Calculated properties

We ran r²SCAN+rVV10 on pseudomorphic Hf on clean TiN(100) (2 atomic layers) and found that its work function is 4.28 eV, its shortest distance from the first layer to substrate N is 2.23 Å, its magnitude of the top layer's Hirshfeld spin moment per atom is 0.58 μB and its top layer's d-band centre relative to the Fermi level is 1.73 eV.
We ran rev-vdW-DF2 on a layer of adsorbed COD on the Rh(111) slab (1.01 nm² cell, cod: 1,5-cyclooctadiene) (remark: at best metastable in rev-vdW-DF2; a forced packing, past saturation) and found that its work function (5.0 per nm²) is 3.98 eV and its mean Bader charge per adsorbate (5.0 per nm²) is -0.18 e.